Calculated properties

Compound  Space group  Case  Functional  Remark  Result
ferroelectric LiNbO3  -  Si_Li, substitution level 1/8  r²SCAN  -  total spin magnetic moment of the cell 3 Bohr magnetons; maximum spin magnetic moment on a single atom 0.267 Bohr magnetons
HfZrVS6  R3  neutral Hf interstitial, 36-atom cell  r²SCAN+D3(BJ)  -  total spin magnetic moment of the cell 8 Bohr magnetons; maximum spin magnetic moment on a single atom 1.754 Bohr magnetons
SrAlNbO5  C2/c  Ti substituting for Nb, 1 in 4  TM  -  total spin magnetic moment of the cell 1 Bohr magnetons; maximum spin magnetic moment on a single atom 0.157 Bohr magnetons
cubic BAs  F-43m  Ni substituting for B, 1 in 27  GGA-PBEsol  doubtful  total spin magnetic moment of the cell 0.176 Bohr magnetons; maximum spin magnetic moment on a single atom 0.056 Bohr magnetons
CaMnF6 (calcium manganese fluoride)  P312  Bi_Ca, substitution level 1/6  vdW-DF  -  total spin magnetic moment of the cell 19 Bohr magnetons; maximum spin magnetic moment on a single atom 2.819 Bohr magnetons
TiS3  P21/m  Au substituting for Ti, 1 in 8  TASK  -  total spin magnetic moment of the cell 1 Bohr magnetons; maximum spin magnetic moment on a single atom 0.210 Bohr magnetons
NaCl (sodium chloride)  Immm  Te_Cl, doped at 1 in 16, biaxially strained by +0.75% in the (110) plane  WC  -  total spin magnetic moment of the cell 1 Bohr magnetons; maximum spin magnetic moment on a single atom 0.338 Bohr magnetons
CdZn3Se2Te2  Amm2  neutral Vac_Cd, periodic cell with 32 atoms  HLE16  -  total spin magnetic moment of the cell 0.000 Bohr magnetons; maximum spin magnetic moment on a single atom 0.000 Bohr magnetons
RbLiZnO2  C2/m  Au substituting for Zn, 1 in 6  GGA-PBEsol  -  total spin magnetic moment of the cell 1 Bohr magnetons; maximum spin magnetic moment on a single atom 0.276 Bohr magnetons
HgIn4P4S  R3m  Sb_S, substitution level 1/4  GGA-PBEsol  doubtful: the moment doesn't fit the electron count, so bands are partly filled on this k-mesh  total spin magnetic moment of the cell 0.556 Bohr magnetons; maximum spin magnetic moment on a single atom 0.129 Bohr magnetons
Ga2AlPAs2  P3m1  neutral Vac_As (site 3 of 4), periodic cell with 48 atoms  GGA-PBEsol  doubtful: the moment doesn't fit the electron count, so bands are partly filled on this k-mesh  total spin magnetic moment of the cell 0.778 Bohr magnetons; maximum spin magnetic moment on a single atom 0.071 Bohr magnetons
Pt13Ag3  P-6m2  Ni substituting for Pt (next to 2 Ag and 10 Pt), 1 in 26  GGA-PBEsol  doubtful  total spin magnetic moment of the cell 1.084 Bohr magnetons
CrTi2ZrN4 (chromium titanium zirconium nitride)  P4/mmm  neutral Ti_Zr, periodic cell with 32 atoms  r²SCAN+rVV10  doubtful  total spin magnetic moment of the cell 10.63 Bohr magnetons
ordered Mg0.125Zn0.875O  I-42m  P_O (next to 4 Zn), substitution level 1/16  r²SCAN  doubtful  total spin magnetic moment of the cell 0.333 Bohr magnetons; maximum spin magnetic moment on a single atom 0.108 Bohr magnetons
La2MnAuN (lanthanum manganese gold nitride)  P4/mmm  neutral Vac_La, periodic cell with 30 atoms  HSE  -  total spin magnetic moment of the cell 21.43 Bohr magnetons; maximum spin magnetic moment on a single atom 3.702 Bohr magnetons
orthorhombic perovskite CaTiO3  -  Ce_Ca, substitution level 1/8  r²SCAN  doubtful  total spin magnetic moment of the cell 0.445 Bohr magnetons; maximum spin magnetic moment on a single atom 0.663 Bohr magnetons